We ran DFT-LDA on RbKAgP [P2_1/m] and found that its ΔEf is -0.37 eV per atom.
We ran r2SCAN meta-GGA on VAu2 [I4/mmm] (remark: not the ground state) and found that its lowest zone-centre optic mode frequency (negative when imaginary) is 111.7 1/cm.